{"formula": "pristine β-Si3N4(0001)", "case": "F atom (bonded to Si of the surface) of reacted SiF4 (split into F3Si (on N and Si) and F (on Si)), adsorbate coverage of 0.67 per nm²", "xc": "PBEsol ΔSCF on r2SCAN+rVV10 geometries", "remark": "not checked against measurements; the surface is metastable, as it has a lower form; other products may be lower", "F 1s XPS chemical shift referenced to the F atom bonded to Si in the free SiF4 molecule [eV]": -2.71}
{"formula": "bare, unpassivated (110) GaAs", "case": "F atom (bonded to C; F-C 1.37 Å; one of 4 alike) of intact adsorbed hexafluorobutadiene, adsorbate coverage of 0.74 per nm²", "xc": "PBEsol ΔSCF on r2SCAN+rVV10 geometries", "remark": "not checked against measurements", "core-level F 1s binding-energy shift relative to F bonded to C in gaseous C4F6, a mean over 4 such atoms [eV]": -2.64}
{"formula": "zinc-blende SiGe", "sg": "F-43m", "case": "Sb on Si's site next to interstitial F, an ordered alloy, charge 0, atom: F with 1 Si at 1.85 Å, part of the defect", "xc": "PBEsol ΔSCF on r2SCAN geometries", "remark": "such values missed their lab check, which had only other elements; one k-point can split like atoms by about 0.3 eV", "F 1s core-level binding energy shift relative to interstitial F in charge state -1 [eV]": 0.33}
{"formula": "adsorbate-free hexagonal La2O3(0001)", "case": "F atom (in F4S; bonded to S, and to La of the surface; F-S 1.85 Å, F-surface La 2.73 Å) of reacted SF6 (split into F4S (on La) and 2 × F (on La)), adsorbate coverage of 0.83 per nm²", "xc": "PBEsol ΔSCF on r2SCAN+rVV10 geometries", "remark": "not checked against measurements; other products may be lower; a little less sure, as it converged slowly", "F 1s XPS chemical shift referenced to the F atom bonded to S in the free SF6 molecule [eV]": -5.04}
{"formula": "α-cristobalite SiO2(101) with 2.4 OSiMe3 and 2.4 OH per nm²", "case": "F atom (bonded to C of the surface) of reacted ClF3 (split into CH3Cl (with CH3 from the slab, with no bond to the surface), CH3F (with CH3 from the slab, with no bond to the surface) and 2 × F (on Si)), coverage 0.61 per nm²", "xc": "HSE06 ΔSCF on r2SCAN+rVV10 geometries", "remark": "not checked against measurements; one of several forms of this termination; other products may be lower", "core-level F 1s binding-energy shift relative to F bonded to Cl in gaseous ClF3, a mean over 3 such atoms [eV]": -1.56}
{"formula": "pristine Al(111)", "case": "F atom (bonded to Al of the surface; one of 2 alike) of reacted hexafluorobutadiene (split into 2 × F (on Al) and C4F4 (on Al)), adsorbate coverage of 0.91 per nm²", "xc": "PBEsol ΔSCF on r2SCAN+rVV10 geometries", "remark": "not checked against measurements; other products may be lower", "ΔEB(F 1s) + Φ(adsorbate-free surface), relative to gaseous C4F6 F bonded to C at 1.31 Å [eV]": -6.93}
{"formula": "monoclinic HfO2", "sg": "P21/c, #14", "case": "Sc_Hf–F_O complex, charge 0, on the O site with 3 Hf at 2.04 to 2.14 Å, atom: F with 2 Hf at 2.13 to 2.25 Å, 1 Sc at 2.19 Å and 4 O at 2.52 to 2.76 Å, part of the defect", "xc": "r2SCAN ΔSCF", "remark": "such values missed their lab check, which had only other elements", "F 1s core-level shift with respect to F_O in the +1 charge state [eV]": -0.53, "initial-state F 1s binding-energy shift with respect to the F_O defect with charge +1 [eV]": -0.53, "final-state screening term in ΔEB(F 1s) relative to F_O(q = +1) [eV]": 0.00}
{"formula": "pristine β-Ga2O3(010)", "case": "F atom (in F4Mo; bonded to Mo, and to Ga of the surface; F-Mo 1.99 Å, F-surface Ga 1.94 Å) of reacted MoF6 (split into F4Mo (on Ga and O) and 2 × F (on Ga)), adsorbate coverage of 0.73 per nm²", "xc": "r2SCAN ΔSCF on r2SCAN+rVV10 geometries", "remark": "not checked against measurements; the surface is metastable, as it has a lower form; other products may be lower; less sure, as electrons probably drifted into a level that the hole pulls down", "F 1s XPS chemical shift referenced to the F atom bonded to Mo in the free MoF6 molecule [eV]": -1.41, "final-state term of ΔBE(F 1s) vs. gas-phase MoF6 (reference F bonded to Mo) [eV]": -1.10}